Computed values

PBEsol gives In5GaSbAs5 (Cm) a mean distance d_avg of the 4 nearest atoms from the Sb site of 2.733 Å.
LDA gives GaAlSb2 (Cm) a mean distance d_avg of the 4 nearest atoms from the Sb site of 2.631 Å.
PBEsol predicts that Zn3Sb2O8 (P2_1/c) has a mean distance d_avg of the 4 nearest atoms from the Sb site of 1.949 Å.
PBEsol predicts that In4GaAlSb6 (Cm) has a mean distance d_avg of the 4 nearest atoms from the Sb site of 2.770 Å.
PBEsol gives Ga5AlSb6 (Pm) a mean distance d_avg of the 4 nearest atoms from the Sb site of 2.652 Å.
r2SCAN gives In6N5Sb (Cm) a mean distance d_avg of the 4 nearest atoms from the Sb site of 2.672 Å.
PBEsol predicts that Bi4SbO4I (C2/m) has a mean distance d_avg of the 4 nearest atoms from the Sb site of 3.259 Å.
r2SCAN gives In3AlSb4 (Pm) a mean distance d_avg of the 4 nearest atoms from the Sb site of 2.798 Å.
PBE+D3(BJ) gives SbTaCl8 (P2) a mean distance d_avg of the 4 nearest atoms from the Sb site of 2.563 Å.
PBE predicts that In2Ga3Sb5 (C2) has a mean distance d_avg of the 4 nearest atoms from the Sb site of 2.765 Å.
LDA gives AlGa3Sb4 (Cm) a mean distance d_avg of the 4 nearest atoms from the Sb site of 2.631 Å.
PBEsol gives In3Ga2AlSb6 (C2) a mean distance d_avg of the 4 nearest atoms from the Sb site of 2.740 Å.